First-principles data

| Compound | Symmetry | System | Theory | Remark | Result |
|---|---|---|---|---|---|
| MgAgZn2 | I4/mmm | - | GGA-PBEsol | - | lowest optical phonon at the zone centre (negative if imaginary) 117.3 cm⁻¹; resistivity from phonons at 300 K (in the basal plane) 5.758 μΩ cm; resistivity from phonons at 300 K (along c) 10.48 μΩ cm; electron-phonon coupling constant λ 0.321; electrons' mean free path at 300 K 16.71 nm |
| SrPdO3 | P63mc | - | GGA-PBEsol | - | volume 13.7 Å³ per atom |
| FeB-type HfSi | - | +1% (100) biaxial strain | r2SCAN meta-GGA | - | longest distance from Si to its first shell of neighbours 2.874 Å; strain normal to the (100) plane -0.778 % |
| LaCu2BiO2Se2 | P4mm | +1.5% biaxial strain in the (100) plane, other dimensions held | r2SCAN meta-GGA | without LO-TO splitting | highest zone-center phonon frequency 420 cm⁻¹ |
| Mo1 Te4 V1 | P-6m2, hexagonal | - | SCAN | - | net magnetic moment 0.17 μB per atom |
| Ti2InN | R-3m | - | MACE-MPA-0 (machine-learned potential) | - | volume 14.6 Å³ per atom |
| ZnCd5Se6 | C2 | - | HISS | doubtful: it includes the strain energy of another functional's geometry | energy of mixing from ZnSe and CdSe in the P6222 structure 6.941 meV/atom |
| Li2CdSnTe3Se | Cm | - | GGA-PBEsol | - | volume 30.1 Å³ per atom |
| S3 Sn1 Ta1 Te1 | P3m1, trigonal | - | SCAN+rVV10 | - | volume 22.6 Å³ per atom |
| As1 Cl5 Fr2 | I4mm, tetragonal | - | r2SCAN meta-GGA | without LO-TO splitting | highest zone-center phonon frequency 364 cm⁻¹ |
| Ir3 Nb2 Pt3 | Fmmm, orthorhombic | - | GGA-PBEsol | - | formation energy -0.58 eV per atom |
| Co3 Mn4 Ni1 | Im-3m, cubic | - | mBEEF | - | net magnetic moment 2.20 μB per atom |
| Al3 O6 Y1 | R3, rhombohedral | +2.25% [0001] uniaxial strain | PET-OMAD-S (machine-learned potential) | - | energy relative to the unstrained cell 4.322 meV/atom; uniaxial stress, positive in tension 6.316 GPa |
| N4 Ru1 Ti1 V2 | P-3m1, trigonal | - | r2SCAN+SOC | - | density of states within about 0.2 eV of the Fermi level 0.427 states/eV per atom |
| Ag1 C1 Cs1 Si1 | Ama2, orthorhombic | - | r2SCAN+D3(BJ) | doubtful: it relaxed to a cell whose proportions differ from the given one's by over 8% | static dielectric constant 7.7 |
| Al1 As1 O4 | I41/amd, tetragonal | - | DD-RSH-CAM | - | computed band gap 6.90 eV |
| Hf2 N1 | R-3m, rhombohedral | - | HSE06 hybrid DFT | - | density of states within about 0.2 eV of the Fermi level 0.599 states/eV per atom; mean Fermi velocity 4.582 10⁵ m/s |
| In1 Lu1 Te2 | R3m, rhombohedral | - | GGA-PBEsol | - | computed band gap 0.00 eV |
| Ca2 Mg1 Si3 | R-3m, rhombohedral | - | GGA-PBEsol | - | resistivity times mean free path, ρλ (in the basal plane) 11.65 10⁻¹⁶ Ω m²; resistivity times mean free path, ρλ (along c) 34.63 10⁻¹⁶ Ω m²; Poisson's ratio (Hill average) 0.238; longitudinal speed of sound in a polycrystal 6.478 km/s; transverse speed of sound in a polycrystal 3.797 km/s; elastic Debye temperature 466.8 K |
| TaCo2Al | Fm-3m | -2.25% uniaxial strain along [110], other dimensions held | GGA-PBEsol | - | lowest optical phonon at the zone centre (negative if imaginary) 201.4 cm⁻¹ |
| NaBiTi2O6 | Imm2 | - | GGA-PBEsol | without LO-TO splitting | highest zone-center phonon frequency 796 cm⁻¹ |
| rock-salt HfN | - | shear strain of +3.6% between the [001] and [110] directions | MS2 | - | density of states within about 0.2 eV of the Fermi level 0.289 states/eV per atom; mean Fermi velocity 11.14 10⁵ m/s; energy relative to the unstrained cell 5.799 meV/atom; shear stress 4.448 GPa |
| Cd3 Se4 Sn1 | I-42m, tetragonal | - | DFT-LDA | - | hole mass (harmonic mean over directions) 0.665 m_e |
| LaAuGa | Imm2 | - | GGA-PBEsol | - | resistivity at 300 K 40.2 μΩ cm |